compound	space group	system	functional	result
HfZrSnO6	P3m1	-	PBE	orientationally averaged effective hole mass (harmonic average) 0.997 m_0
LiLa2FeO6	R-3	+2.4% biaxial strain in the (0001) plane	r2SCAN	orientationally averaged effective hole mass (harmonic average) 1.242 m_0; maximum atom-resolved spin moment 2.574 Bohr magnetons; elastic strain energy 8.603 meV atom⁻¹; avg. in-plane stress (+ = tension) 5.299 GPa